First-principles data

DFT (PBEsol) gives the (1 1 0) surface plane of α′-CoFe (film thickness 11.9 Å) a work function of 5.02 eV.